{"formula": "Sc2AlN3", "sg": "Immm", "case": "under -1.5% of biaxial strain in the (001) plane ({110} on the underlying cubic axes)", "xc": "HSEsol", "calculated maximum bandgap in the neighbourhood of the Fermi energy [eV]": 1.381, "calculated occupied-unoccupied gap [eV]": 1.381}
{"formula": "(010) Ga₄PAs₂Sb surface", "sg": "No. 8", "case": "t_film = 8.2 Å", "xc": "DFT-PBE", "ionization potential [eV]": 4.9}
{"formula": "IrPt₄", "sg": "No. 87", "case": "Ga(Pt) defect, doped with 6.25% gallium", "xc": "DFT-PBE", "unit-cell parameter a [Å]": 6.231, "c-axis length [Å]": 3.949, "average nearest-neighbor distance at the 12-coordinate dopant site [Å]": 2.768, "volume change per atom [%]": -0.299}
{"formula": "SbVC₂", "sg": "No. 160", "case": "isolated sheet, 3-layer", "xc": "hybrid DFT (HSE06)", "calculated band gap Eg [eV]": 0.2}
{"formula": "In₃Ga₂AlP₆", "sg": "No. 156", "case": "Va(P)⁰ defect (site 2 of 6), periodic cell with 36 atoms", "xc": "DFT (r2SCAN)", "remark": "doubtful", "net spin magnetic moment per cell [μ_B]": 1, "highest spin moment of any atom [μ_B]": 0.111}
{"formula": "(010) TiTaNbC₃ surface", "sg": "No. 44", "case": "t_film = 6.7 Å", "xc": "rev-vdW-DF2", "remark": "doubtful: it includes the strain energy of another functional's geometry", "surface energy per unit area [J/m^2]": 1.9}
{"formula": "BiSb₃S₃Te₃", "case": "Va(S)⁰ defect (next to 2 Bi and 1 Sb) in a sheet, periodic cell with 20 atoms", "xc": "WC", "remark": "doubtful", "conduction band minimum below the vacuum level [eV]": 4.3}
{"formula": "Ti3WCN", "sg": "Imm2", "case": "(010) surface, 4.3 Å film", "xc": "PET-OMat-S (machine-learned potential)", "surface energy per unit area [J/m^2]": 1.8}
{"formula": "Si₄GeSn₃", "sg": "No. 8", "case": "Sb(Ge) defect, 1 in every 4 substituted", "xc": "rVV10", "density of states within about 0.4 eV of the Fermi energy [states/eV per atom]": 0.141}
{"formula": "(112̄0) BiYO₃ surface", "sg": "No. 156", "case": "t_film = 3.8 Å", "xc": "DFT-PBE", "average nearest-neighbour interatomic distance [Å]": 2.149, "distance between the top and bottom atomic planes of the slab [Å]": 2.511, "shortest interatomic contact [Å]": 2.130}
{"formula": "L11 PtAg", "xc": "DFT (LDA)", "density of states within about 0.4 eV of the Fermi energy [states/eV per atom]": 0.431}
{"formula": "NaLi5CdCl8", "sg": "Immm", "xc": "SevenNet-0+D3(BJ) (machine-learned potential)", "vt (polycrystal) [km/s]": 2.671, "θD from the mean sound velocity [K]": 334.3}
{"formula": "GeSb₂SeTe₃", "sg": "No. 160", "case": "isolated sheet, 1 ML", "xc": "DFT (LDA)", "remark": "doubtful", "ionization potential [eV]": 5.2}
{"formula": "TiTaNb₂N₄", "sg": "No. 156", "xc": "DFT-PBEsol", "density of states within about 0.4 eV of the Fermi energy [states/eV per atom]": 0.299}
{"formula": "(100) MgCd₄Se₂Te₃ surface", "sg": "No. 119", "case": "t_film = 6.7 Å", "xc": "DFT-PBEsol", "average nearest-neighbour interatomic distance [Å]": 2.673, "distance between the top and bottom atomic planes of the slab [Å]": 5.029, "shortest interatomic contact [Å]": 2.540}
{"formula": "Ge₃Si₃N₈", "sg": "No. 174", "case": "Va(N)⁰ defect (next to 3 Ge), periodic cell with 28 atoms", "xc": "DFT-PBEsol", "average outward relaxation of the first-neighbor shell around the defect [Å]": -0.122, "largest displacement of a host atom [Å]": 0.122}
{"formula": "magnesium telluride (MgTe)", "sg": "No. 225", "case": "(001) facet, t_film = 11.9 Å", "experimental value": "bulk MgTe (zincblende, F-43m): band gap = 3.4 eV (direct, low temperature)", "xc": "TPSS", "calculated band gap Eg [eV]": 1.0}
{"formula": "In2GaTe3", "sg": "P-3m1", "case": "Sn substituting for Ga, 1 in 4", "xc": "WC", "density of states within about 0.4 eV of the Fermi energy [states/eV per atom]": 0.465}
{"formula": "(110) cubic boron monoarsenide surface", "case": "t_film = 6.8 Å", "xc": "DFT-PBEsol", "surface energy per unit area [J/m^2]": 1.7}
{"formula": "SnCuO₂", "sg": "No. 99", "case": "isolated sheet, 1 ML", "xc": "rVV10", "remark": "doubtful", "density of states within about 0.2 eV of the Fermi energy [states/eV per atom]": 0.245}
{"formula": "CaMnSi", "sg": "No. 129", "xc": "r2SCAN+rVV10", "net spin moment [μ_B/atom]": 0.8}
{"formula": "ZrTi₅N₆", "sg": "No. 12", "xc": "DFT (r2SCAN)", "density of states within about 0.4 eV of the Fermi energy [states/eV per atom]": 0.394}
{"formula": "(110) TiGeSi surface", "sg": "No. 22", "case": "t_film = 4.3 Å", "xc": "DFT-PBE", "average nearest-neighbour interatomic distance [Å]": 2.518, "distance between the top and bottom atomic planes of the slab [Å]": 3.300, "shortest interatomic contact [Å]": 2.502}
{"formula": "MgHgS₂", "sg": "No. 160", "case": "N(S) defect (next to 1 Hg and 3 Mg), 25% nitrogen-substituted, +1.5% equibiaxial strain in (0001) ∥ cubic {111}", "xc": "AM05", "net spin magnetic moment per cell [μ_B]": 1}
{"formula": "Ca2CuGe", "sg": "Amm2", "xc": "DFT-PBEsol", "density of states within about 0.4 eV of the Fermi energy [states/eV per atom]": 0.573}
{"formula": "EuPtAl₂Ga", "sg": "No. 42", "xc": "DFT-PBEsol", "net spin moment [μ_B/atom]": 1.4}
{"formula": "SiS2", "sg": "P21/c", "case": "sheet, 3 layers", "xc": "DFT (LDA)", "conduction band minimum below the vacuum level [eV]": 3.7}
{"formula": "Cs₂BrCl", "sg": "No. 225", "xc": "DFT-PBE", "incompressibility [GPa]": 13}
{"formula": "(100) Ti₂PtNiSi₂ surface", "sg": "No. 31", "case": "t_film = 5.6 Å", "xc": "PET-OMat-S (machine-learned potential)", "surface energy per unit area [J/m^2]": 2.2}
{"formula": "zinc-blende CdTe", "sg": "F-43m", "experimental value": "electronic permittivity = 7.2 (zincblende, 300 K), refractive index = 2.75 (zincblende, at 1400 nm, 300 K)", "xc": "DFT (LDA)", "remark": "doubtful", "average ε∞": 10.10, "static refractive index n(0) averaged over directions": 3.178}
{"formula": "BiSb₃Se₃STe₂", "case": "isolated sheet", "xc": "DFT-PBEsol", "remark": "doubtful", "conduction band minimum below the vacuum level [eV]": 5.0}
{"formula": "ZnAl3C3", "sg": "R3m", "xc": "DFT-PBE", "remark": "doubtful", "density of states within about 0.4 eV of the Fermi energy [states/eV per atom]": 0.384}